Simulation summary

Crystal & Symmetry & Case & Method & Remark & ΔE_rxn per atom removed (overall reaction) [eV] \\
\hline
(110)-oriented MgF2 surface & - & reaction Mg* + 2 F* + Si(CH3)3(OCH3)(g) → Mg vacancy + MgF(OCH3)(g) + SiF(CH3)3(g) at a top Mg atom (originally bonded to 5 F), 1.58 nm² cell & r²SCAN+rVV10 & this method missed its lab check on which materials etch & 6.32 \\
bulk MgCl2 & R-3m & etch reaction MgCl2(s) + NH3(g) → MgCl2(NH3)(g) & rev-vdW-DF2//r²SCAN+rVV10 & only r2SCAN+rVV10 has a lab check's verdict & 1.21 \\
ScF3(100) slab at its fivefold-coordinated site & - & reaction Sc* + 3 F* + 2 HCOOH(g) → Sc vacancy + ScF(HCOO)2(g) + 2 HF(g) at a top Sc atom (originally bonded to 5 F), 1.62 nm² cell & HSE06-D3(BJ)//r²SCAN+rVV10 & r2SCAN+rVV10 missed its lab check on which materials etch; the vacancy's form may be peculiar to r2SCAN+rVV10 & 5.37 \\
bulk AlF3 & R-3c & etch reaction AlF3(s) + 2 HNMe2(g) → AlF(NMe2)2(g) + 2 HF(g) & RPBE//r²SCAN+rVV10 & only r2SCAN+rVV10 has a lab check's verdict & 3.92 \\
fluorinated wurtzite ZnO(10-10), with 11.9 F per nm² & - & reaction Zn* + 2 F* + THF(g) → Zn vacancy + ZnF2(THF)(g) at a top Zn atom (originally bonded to 4 F and 1 O), 1.34 nm² cell & HSE06-D3(BJ)//r²SCAN+rVV10 & not checked against measurements; the surface is metastable, as it has a lower form & 1.79 \\
β-Ga2O3(010) slab with a fluorinated surface holding 11.6 F per nm² & - & reaction Ga* + 3 F* + Si(CH3)3(OCH3)(g) → Ga vacancy + GaF2(OCH3)(g) + SiF(CH3)3(g) at a top Ga atom (originally bonded to 3 F and 2 O), 1.37 nm² cell & RPBE//r²SCAN+rVV10 & r2SCAN+rVV10 missed its lab check on which materials etch; the surface is metastable, as it has a lower form & 1.85 \\
(110)-oriented NiF2 surface & - & reaction Ni* + 2 F* + SiCl4(g) → Ni vacancy + NiFCl(g) + SiFCl3(g) at a top Ni atom (originally bonded to 5 F), 1.20 nm² cell & ωB97M-V//r²SCAN+rVV10 & r2SCAN+rVV10 missed its lab check on which materials etch & 4.56 \\
(01-12)-oriented InF3 surface & - & reaction In* + 3 F* + 2 Sn(acac)2(g) → In vacancy + InF(acac)2(g) + 2 SnF(acac)(g) at a top In atom (originally bonded to 6 F), 1.17 nm² cell & rev-vdW-DF2//r²SCAN+rVV10 & r2SCAN+rVV10 missed its lab check on which materials etch & 2.72 \\
NiCl2(10-14) with one added NiCl2 unit & - & reaction Ni* + 2 Cl* + PEt3(g) → NiCl2(PEt3)(g) at the added Ni atom (originally bonded to 4 Cl), 1.44 nm² cell & ωB97M-V//r²SCAN+rVV10 & not checked against measurements; a structure isn't fully relaxed; another spin state is close in energy & 0.03 \\
amorphous AlOF & - & reaction Al* + 3 F* + 2 CH4(g) → Al vacancy + AlF(CH3)2(g) + 2 HF(g) at a top Al atom (originally bonded to 4 F and 2 O), in a rebuilt form of the surface, 1.39 nm² cell & ωB97M-V//r²SCAN+rVV10 & r2SCAN+rVV10 missed its lab check on which materials etch; one site of one small amorphous model & 9.07 \\
(100)-oriented HfF4 surface & - & reaction Hf* + 4 F* + CH3SH(g) → Hf vacancy + HfF3(SCH3)(g) + HF(g) at a top Hf atom (originally bonded to 6 F), 1.52 nm² cell & rev-vdW-DF2//r²SCAN+rVV10 & r2SCAN+rVV10 missed its lab check on which materials etch & 3.62 \\
bulk CoCl2 & R-3m & etch reaction CoCl2(s) + 2 HBr(g) → CoBr2(g) + 2 HCl(g) & HSE06-D3(BJ)//r²SCAN+rVV10 & only r2SCAN+rVV10 has a lab check's verdict & 2.06 \\